Al on Ga's site near the interface of amorphous SiO2 on amorphous InGaZnO4, 0.3 Å into the amorphous InGaZnO4 from interface 1 | HISS (remark: one site in one model; shallow levels aren't counted) | most stable charge state over the full E_F range of the a-InGaZnO4 bandgap: 0.00 e
O vacancy in the vicinity of the a-InGaZnO4/a-Al2O3 interface, site with 1 Al, 1 Ga and 1 Zn neighbors in amorphous InGaZnO4, 0.2 Å away from interface 1 | DFT-r2SCAN (remark: one site in one model; shallow levels aren't counted; a lower structure may be missing) | most stable charge state over the full E_F range of the a-InGaZnO4 bandgap: 2 e